Formula; Space group; Case; Functional; Remark; Result
ScGaInAlO6; Cm; -; GGA-PBE; -; E_f -2.54 eV per atom
Al2PAs; R3m; (11-20) facet, 9.9 Å slab; GGA-PBEsol; -; CBM depth below vacuum 4.73 eV
Al5P3As2; -; (100) film, about 8 Å thick ({110} on the underlying cubic axes), with N for the outermost As; HSE; -; theoretical energy band gap 2.05 eV
Hf2S; P6_3/mmc; neutral C interstitial defect (C(i)), 24-site supercell; GGA-PBE; -; density of electronic states g(E) within roughly 0.4 eV on either side of the Fermi level 0.389 states/eV per atom
WMoO6; Pm; -; rVV10; without LO-TO splitting; highest Γ-point phonon frequency 1001 cm-1
PdNi5; P2/m; (001) surface, 6.1 Å film; r²SCAN; doubtful: it includes the strain energy of another functional's geometry; surface formation energy 2.20 J m⁻²
InCo3BiS2; R-3m; -; GGA-PBEsol; -; "density of electronic states g(E) within roughly 0.4 eV on either side of the Fermi level 0.577 states/eV per atom; DOS spin polarization near EF 4.61 %; maximum atom-resolved spin moment 0.295 Bohr magnetons"
GeSSe; P3m1; P dopant on a S site (P(S)), 1-in-9 replacement; PET-MAD-S 1.6+D3(BJ) (machine-learned potential); doubtful: it relaxed to a cell whose proportions differ from the given one's by over 8%; substitution energy 1.75 eV